Computed values

Pt dopant on the interfacial Ni site of the NiSi2(110)/Si(110) contact, 1.59×10¹⁴ cm⁻²; DFT-HSE06 (remark: another sort of site lies lower; an idealized interface; the same calculation in r2SCAN failed its lab check); energy relative to the main interface site (in place of Si, in the first atomic layer of Si): 0.03 eV; energy relative to the main interface site (in place of Ni, in the first atomic layer of NiSi2): 0.00 eV; energy relative to the main interface site (in place of Ni, in the interior of NiSi2): 0.30 eV
F-43m NbFeSb(110) on F-43m ZnTe(110); r2SCAN+rVV10; work of separation: 2.00 J/m²; shortest distance across: 2.55 Å; interface dipole: 0.07 eV
Pm-3m HfIr3(110) on Pmc21 ScAlN2(110) [wurtzite (10-10)]; r2SCAN+rVV10 (remark: this method failed a lab check: work of separation); work of separation: 3.13 J/m²
ZnO(11-20)/SrWO4(001) stack; r2SCAN+rVV10 with HSE06 band edges; valence offset (film less substrate): 1.20 eV; conduction offset (film less substrate): -2.23 eV
single-layer ZrSe2 on a Ti(10-11) electrode; r2SCAN+rVV10 with HSE06 band edges (remark: the sheet didn't stay whole; this method failed a lab check: a barrier's change between two contacts, against spectra); electron barrier: 0.374 eV; hole barrier: 0.668 eV
YLuO3/KTaO3 on KTaO3(001); a dielectric-dependent hybrid + spin-orbit coupling (remark: this method failed a lab check: barrier for electrons); electron barrier from the first layer into the second: -2.956 eV
Pb0.5Sr0.5SnO3/SrZrO3 grown on Pb0.5Sr0.5SnO3(001); a dielectric-dependent hybrid + spin-orbit coupling (remark: this method failed a lab check: barrier for electrons); electron barrier from the first layer into the second: 1.707 eV
β-YF3-type YF3(001) covered by Ta(110); r2SCAN+rVV10 (remark: this method failed a lab check: a work of adhesion's change between two substrates); work of separation: 1.12 J/m²; work of adhesion (at most twice the metal's surface energy): 1.12 J/m²; contact angle: 128 degrees
Zr(0001) grown on Bi2TeO5(100); r2SCAN+rVV10 (remark: this method failed a lab check: work of separation); work of separation: 5.19 J/m²
NiSb2(110) grown on InGaN2(010) [wurtzite (10-10)]; r2SCAN+rVV10; shortest distance across: 2.01 Å; interface dipole: 0.40 eV
crystalline Nb3MoC4 gate electrode on a-HfO2, with 4.5 interfacial O atoms per nm²; DFT-r2SCAN (remark: a learned potential made the glass; this method failed its lab check); effective work function: 4.137 eV
HfO2(011) (Pbca) grown on Ag(111); r2SCAN+rVV10 (remark: this method missed its lab check); static permittivity of the film's bulk crystal along the normal: 19.6; electronic permittivity of the film's bulk crystal along the normal: 4.79